compound	case	method	remark	core-level N 1s binding-energy shift (relative to N bonded to 2 H and C in gaseous BuNH2, after adding the adsorbate-free surface's work function) [eV]
clean (0001) surface of ruthenium	N atom (bonded to 2 H and C, and to Ru of the surface) of intact adsorbed BuNH2, coverage 0.99 × 10¹⁴ cm⁻²	RPBE ΔSCF on r2SCAN+rVV10 geometries	not checked against measurements	-0.12